Within HSE, a hafnium atom occupying a magnesium lattice site in MgO (charge +1, spin 1/2, about D4h symmetry, nucleus: O with 6 Mg at 2.08 to 2.11 Å, 4.71 Å from the atom with the most spin, mean of 8 alike) is found to have a ¹⁷O HFC principal value Aii (lowest in magnitude) of -1.12 MHz, an oxygen-17 hyperfine interaction tensor eigenvalue with the middle absolute value of -1.15 MHz, an oxygen-17 hyperfine interaction tensor eigenvalue farthest from zero of -1.75 MHz and a core spin-polarisation contribution to A_iso(¹⁷O) of 0.06 MHz.

Within r²SCAN molecular dynamics, the recoil ejection of AlBr2 from the surface of pristine Al(110) after an uptake of 8.9 Br atoms nm⁻² (AlBr2 recoiling as a unit along the outward normal, bound to the surface by 2 Al–Br bonds, its Al initially 1.16 Å below the uppermost atom, 0.90 nm² supercell at 0 K) (remark: not checked against measurements) is found to have an outward E_kin of AlBr3 after escape (estimate for 2.983 eV recoil) of 0.01 eV and an outward E_kin of AlBr3 after escape (estimate for 4.247 eV recoil) of 1.38 eV.

the reaction SiHCl3* → SiCl3* + H* on Si-terminated tetragonal WSi2(112) precovered with 12.9 O per nm² (1.24 nm² cell) was studied in rev-vdW-DF2 (remark: the surface itself rearranges; may include a further rebuilding of the surface), where its transition-state Si–H bond length for the bond being broken equals 2.15 Å, its abs(ν_imag) at the TS, rigid slab equals 706 1/cm, its net Bader charge of the adsorbate at the transition state equals -0.68 e and its zero-point vibrational energy correction to the forward reaction barrier equals -0.10 eV.

The reaction O-AlBr2* + H2O → O-AlBr(OH)* + HBr (co-reactant's ligand exchange; following O-H* + AlBr3 → O-AlBr2* + HBr; the grafted Al is bonded to one O and one OH of the surface) on hydroxylated α-cristobalite SiO2(101) (single silanols, 4.9 OH/nm²) (slab area 1.63 nm² per cell) was studied in HSE06-D3(BJ)//r²SCAN+rVV10 with a ωB97M-V cluster correction (remark: not checked against measurements), where its reaction energy with reactants and products at infinite separation equals 0.57 eV.

Within harmonic transition-state theory on optB88-vdW//rev-vdW-DF2, the step Al(N,N'-dimethylacetamidinate)(CH3)2* → Al(CH3)2* + N,N'-dimethylacetamidinate* on Al-terminated NiAl(100) (Me-amd: N,N'-dimethylacetamidinate) (remark: the same calculation in rev-vdW-DF2 missed its lab check on barriers; the barrier may be far too high, as the path may not begin at the reactant's lowest pose) is found to have a log10 of the forward rate constant in s⁻¹ at 200 °C of 6.4, a log10 of the forward rate constant in s⁻¹ at 300 °C of 7.8, a log10 of the forward rate constant in s⁻¹ at 400 °C of 8.7, a common logarithm of the rate constant of the back reaction in s⁻¹ per site, at 300 °C and unit coverages of 7.2 and a log10 of the reactive sticking coefficient at 300 °C of 0.0.

Within rev-vdW-DF2//r²SCAN+rVV10, the removal of one surface atom as SiS(g) on restructured C54 TiSi2(001) with 0.6 S nm⁻² adsorbed on the initially bare surface (1.57 nm^2 surface supercell) (remark: not checked against measurements; a rebuilt layer, which a real surface needn't reach; an upper bound) is found to have an E_removal (easiest site found, any ligands from the surface) of 4.23 eV.

the gas-phase protolysis SiH3CH3 + H2 → SiH4 + CH4 was studied in CCSD(T)//ωB97X-D3(BJ) (remark: the same calculation in ωB97M-V missed its lab check on activation energies), where its ΔH‡ (298 K, singlet path, vs. separated reactants) equals 312.7 kJ mol⁻¹.

Within r²SCAN molecular dynamics, a knocked-on tellurium atom in Sb2Te3 (tetradymite structure, site with 6 Sb neighbours, 140 atoms, T = 0 K, r2SCAN+rVV10 lattice, knock-on along [0.07 -1 0.93 0.13] at 47° to the closest bond direction, path passing 1.9 Å from the Te atom 4.0 Å ahead) is found to have a peak displacement of the struck atom (6.91 eV recoil) of 2.24 Å, a peak displacement of the struck atom (8.29 eV recoil) of 2.55 Å, a peak displacement of the struck atom (9.95 eV recoil) of 2.85 Å, a peak displacement of the struck atom (11.9 eV recoil) of 3.12 Å, a peak displacement of the struck atom (13.1 eV recoil) of 3.94 Å and a peak displacement of the struck atom (14.3 eV recoil) of 5.23 Å.

A surface Si atom (bonded to F and 2 Si, and to F of the adsorbate; 1.5 Å below the adsorbate-free surface's top heavy atom) beside reacted NF3 (split into N (on Si) and 3 × F (on Si)) on fluorine-passivated Si(100)-2×1 surface with a single F on every dimer atom (coverage = 0.85/nm2) was studied in r²SCAN ΔSCF on r²SCAN+rVV10 geometries (remark: other products may be lower), where its Si 2p3/2 binding energy (referenced to the vacuum level of the adsorbate-free surface, calibrated to one measured line) equals 107.73 eV, its Si 2p3/2 chemical shift referenced to the substrate's own Si 2p3/2 line equals 2.19 eV, its Si 2p3/2 initial-state shift vs. the substrate line equals 1.24 eV and its core-hole screening contribution to the Si 2p3/2 BE shift relative to the substrate signal equals 0.95 eV.

Within r²SCAN, an O atom (bonded to 4 In at 2.14 to 2.29 Å) in a-InGaZnO (In:Ga:Zn = 10:1:1) (melt-quench model no. 5, without defects) (remark: such values missed their lab check; a learned potential made the glass; the sign means little, as η is near 1) is found to have an electric quadrupole coupling constant C_Q of the O-17 nucleus of -0.97 MHz and an EFG asymmetry parameter η of 0.95.

An indium atom occupying a hafnium lattice site paired with a tantalum atom occupying a hafnium lattice site in baddeleyite-type HfO2 (charge +1, spin 1/2, about C1 symmetry, nucleus: In with 7 O at 2.11 to 2.37 Å, part of the defect, 2.2 Å from the atom with the most spin) was studied in r²SCAN on HSE06 geometries (remark: the isotropic part lacks core polarization), where its indium-115 isotropic HFC constant equals -70.8 MHz and its anisotropic ¹¹⁵In hyperfine interaction constant b (A∥ = a + 2b) equals -1.67 MHz.

Within HSE, interstitial O near the interface of SiO2 on 4H-SiC(1-100) (0.0 Å into the 4H-SiC from interface 2, bonded to 1 C + 1 Si at charge +1, bonded to 2 Si at charge -2) (remark: one site in one model) is found to have a total spin moment in charge state +1 of 1 μ_B, a nearest-neighbor distance of the O atom, to C, charge state +1 of 1.435 Å, an IAO partial charge on O (charge state +1) of -0.63 e and a Hirshfeld spin population of the most spin-polarized atom, C, charge state +1 of 0.21 μ_B.

Within PBEsol ΔSCF on HSE06 geometries, an added F atom (bonded to 2 Zn at 2.07 to 2.10 Å and 1 In at 2.10 Å; 2.5 Å into the amorphous InGaZn4O7 from the interface) at an O vacancy with added 2 F (charge 0; 1.3 Å into the amorphous InGaZn4O7 from the interface) in a stack of amorphous HfO2 on amorphous InGaZn4O7 (remark: atoms' shifts narrowly missed their lab check; one small model of the interface) is found to have a F 1s core-level binding energy referenced to the a-InGaZn4O7 VBM (calibrated against one experimental line) of 683.51 eV.

Within optB88-vdW on rev-vdW-DF2 geometries, an ordered monolayer of the carboxylic acid C13H26O2 (R-COOH → RCOO* + ½ H2, R = dodecyl) on bare Ti(0001) surface (coverage 4.49 molecules nm⁻², 1 per surface cell) (remark: not checked against measurements; r2SCAN+rVV10's magnetism here may be an artefact; a carboxylate has bent over, and binds through its carbon too; without spin, though the layer may be magnetic) is found to have a monolayer formation energy per molecule from the uncoated substrate and the vapor (negative values favorable) of -6.35 eV.

Within r²SCAN+rVV10//rev-vdW-DF2, Si2H6* decomposition to SiH3SiH2* and H* on the (110) face of molybdenum carrying 2.3 acetylacetonate groups per square nanometer (1.75 nm² cell, acac: acetylacetonate) (remark: the same calculation in rev-vdW-DF2 missed its lab check on clean surfaces' barriers; it may split as it lands; the layer has a lower arrangement that the search missed; further bonds break past the saddle; the top lies below the separated reactants or products) is found to have an activation energy from the adsorbed reactant of -0.02 eV.

A Zn atom (neighbours O at 1.94 and 1.99 Å; H at 1.59 and 1.74 Å; nearest metal Zn at 2.83 Å; 1.59 Å from the defect) at an O vacancy holding two H (charge 0; as two H on metals; the missing O was bonded to 4 Zn; nearest metals Zn at 1.7 Å, Zn at 2.0 Å, Zn at 2.5 Å, Zn at 3.1 Å and Zn at 3.4 Å) in amorphous oxide of In and Zn in the atomic ratio 1:3 was studied in LAK on r²SCAN geometries (remark: such values missed their lab check; a learned potential made the glass; includes a lasting rearrangement of the glass), where its ⁶⁷Zn quadrupolar coupling constant C_Q equals 14.7 MHz and its EFG asymmetry parameter η equals 0.69.

a N monomer on Os(0001) was studied in GGA-PBEsol (remark: not checked against measurements), where its adatom adsorption energy, E_ads = E(slab+atom) − E(slab) − E(atom) equals -6.725 eV.

the Ti(CH3)Cl2* fragmentation step giving TiCl2* + CH3* on a Ti5Si3(0001) slab with an Si/Ti mixed termination was studied in rev-vdW-DF2 (remark: this method puts whole depositions too far uphill; the program warned about an electronic state), where its ΔE of reaction with adsorbates at infinite separation equals -0.63 eV.

A gold atom occupying a gallium lattice site in CuAu-I ordered In0.5Ga0.5As in P-4m2 (spin state with total moment 0 μB for defect charge 0 and 1 μB for defect charge -1) was studied in DD-r²SCAN (remark: the spin is unsure; such values missed their lab check), where its 0 K emission peak width (FWHM) for capture of a CBM electron by the 0 charge state equals 0.08 eV and its photoluminescence linewidth at 0 K for recombination of a valence-band hole with the defect in charge state -1 equals 0.08 eV.

Within rev-vdW-DF2, HCOOH* decomposition to CHOH* and O* on the (111) face of rhodium carrying 1.3 acetylacetonate groups per square nanometer (1.57 nm² cell, acac: acetylacetonate) (remark: the barrier may be too high, as the path starts above the reactants' lowest state) is found to have a transition-state O–C bond length for the bond being broken of 2.01 Å, an abs(ν_imag) at the TS, rigid slab of 400 1/cm, a net Bader charge of the adsorbate at the transition state of -0.53 e and a zero-point vibrational energy correction to the forward reaction barrier of -0.03 eV.

Within harmonic transition-state theory on optB88-vdW//rev-vdW-DF2, isomerization of cyclic CCHCHCHCH(ads) to CHCHCHCHC(ads) over Al/Ru-terminated RuAl (110) (remark: the same calculation in rev-vdW-DF2 missed its lab check on barriers) is found to have a log10 of the forward rate constant in s⁻¹ at 200 °C of 7.7, a log10 of the forward rate constant in s⁻¹ at 300 °C of 8.7, a log10 of the forward rate constant in s⁻¹ at 400 °C of 9.3 and a log10 kb(300 °C) in s⁻¹, backward reaction of 3.9.

Within transition-state theory on rev-vdW-DF2 with r²SCAN+rVV10's prefactor, Mg_1 on monolayer WSe2 (remark: the same calculation in r2SCAN+rVV10 missed its lab check on barriers; only a scale, as the barrier is under 3 kT) is found to have a jump rate per path along the easiest diffusion direction at 25 °C of 1.4e+12 s⁻¹, a jump rate per path along the easiest diffusion direction at 100 °C of 1.7e+12 s⁻¹, a jump rate per path along the easiest diffusion direction at 250 °C of 2.1e+12 s⁻¹ and a jump rate per path along the easiest diffusion direction at 400 °C of 2.4e+12 s⁻¹.

Within r²SCAN, Be migration by the interstitial mechanism in TiB2 in P6/mmm (remark: not checked against measurements; may not be converged with the cell's size) is found to have a dissolution energy of Be at the rate-limiting saddle point (reference: bulk beryllium) of 6.72 eV.

Within rev-vdW-DF2, HfH(NH2)CpCl2 adsorbed on Hf/N-terminated HfN(100) (remark: this method missed its lab check) is found to have a formation energy relative to Hf(s), CH4(g), HCl(g), NH3(g) and H2(g) of -3.04 eV.